First-principles data

Q: What does DFT (PBEsol) give for the (100) surface of BaAl4 (space group I4/mmm) (6.8 Å film)?
A: The surface energy is 0.94 J/m².

Task: estimate the rigid-ion Morse (force field) result for a (11-20)-oriented Al2O3 surface (space group No. 160) (7.6 Å film).
Answer: surface energy 2.50 J/m²
When Al2O3 (phase not stated) is measured, the mean surface energy is 0.9 J/m².

Q: What does DFT (PBEsol) give for the (100) surface of CuTiGe (space group Cmcm) (7.5 Å film) (remark: doubtful: it includes the strain energy of another functional's geometry)?
A: The surface energy is 2.03 J/m².

Q: What does MACE-MPA-0 (machine-learned potential) give for a (100)-oriented Cu2As surface (space group No. 129) (3.8 Å film)?
A: The surface energy is 0.61 J/m².

Task: estimate the revPBE result for a (101)-oriented Hf2Si surface (space group No. 140) (10.0 Å film) (remark: doubtful: it includes the strain energy of another functional's geometry).
Answer: surface energy 2.03 J/m²

Q: What does PET-MAD-S 1.6 (machine-learned potential) give for the (010) surface of TiAs2 (space group Pnnm) (16.4 Å film)?
A: The surface energy is 0.92 J/m².

Task: estimate the PET-MAD-S 1.6 (machine-learned potential) result for a (010)-oriented Nb5TaP6 surface (space group No. 44) (10.0 Å film).
Answer: surface energy 2.70 J/m²

Q: What does DFT (PBEsol) give for a (001)-oriented PdSi surface (space group No. 129) (10.1 Å film) (remark: doubtful: it includes the strain energy of another functional's geometry)?
A: The surface energy is 1.22 J/m².

Q: What does DFT (PBE) give for a (11-20)-oriented ordered Hg0.5Zn0.5S surface (space group No. 156) (8.0 Å film)?
A: The surface energy is 0.16 J/m².

Q: What does rev-vdW-DF2 give for a (11-20)-oriented ordered In0.5Al0.5Bi surface (space group No. 166) (8.5 Å film) (remark: doubtful: it includes the strain energy of another functional's geometry)?
A: The surface energy is 0.49 J/m².

Task: estimate the DFT (PBE) result for the (010) surface of Fe2SbAsS2 (space group Pc) (17.4 Å film) (remark: doubtful).
Answer: surface energy 0.96 J/m²

Task: estimate the RPBE+D3+U result for the (010) surface of MgZn3O4 (space group Cm) (8.1 Å film) (remark: doubtful: it includes the strain energy of another functional's geometry).
Answer: surface energy 1.39 J/m²

Q: What does DFT (PBE) give for a (111)-oriented L12 Pd3Ti surface (space group No. 221) (4.5 Å film) (remark: doubtful: it includes the strain energy of another functional's geometry)?
A: The surface energy is 1.53 J/m².

Q: What does PET-OMat-S (machine-learned potential) give for a (010)-oriented ordered NbAs0.5P0.5 surface (space group No. 44) (8.4 Å film)?
A: The surface energy is 2.37 J/m².

Q: What does LAK give for the (11-20) surface of rhombohedral Al4C3 (space group R-3m) (8.3 Å film) (remark: doubtful: it includes the strain energy of another functional's geometry)?
A: The surface energy is 1.96 J/m².

Task: estimate the rev-vdW-DF2 result for the (11-20) surface of wurtzite InN (space group P63mc) (7.0 Å film) (remark: doubtful: it includes the strain energy of another functional's geometry).
Answer: surface energy 1.55 J/m²